Compound	Symmetry	Method	Effective density of states at the valence band edge at 300 K [per cm³]	E(VB) − E(VB−1) in the spin channel of the valence-band maximum [eV]	Splitting between the highest spin-up and highest spin-down valence states [eV]
Na2TlVCl6	P1, No. 1	r2SCAN+U+rVV10	9.6e+19	0.10	0.47
KBiMnCl6	P-31c, No. 163	r2SCAN+U+rVV10	9.2e+20	0.00	0.38